Simulation summary

formula; system; method; remark; quadrupole coupling C_Q of ⁶⁷Zn [MHz]; field-gradient asymmetry η
glassy InGaZnO₄; Zn atom (bonded to 4 O at 1.90 to 2.07 Å), defect-free, quenched sample 2; r²SCAN; "such values missed their lab check; a learned potential made the glass"; -17.5; 0.60